DFT results

YHBrI in P63mc, -2% uniaxial strain along [0001] / PET-OMAD-S+D3(BJ) (machine-learned potential) / volume 22 Å³/atom